{"compound": "Cu at the Σ3 (112)[1-10] symmetric tilt grain boundary in fcc Ir", "system": "one solute atom per 0.72 nm²", "method": "r2SCAN", "remark": "only its sign was checked against measurements", "Δ(2γ_int) per solute atom in the Rice-Wang model, solute at its most stable site on either fracture surface (negative = embrittling) [eV]": -0.67, "change in the Griffith work of interfacial separation due to the solute (most stable site on either fracture surface) [J/m2]": -0.15}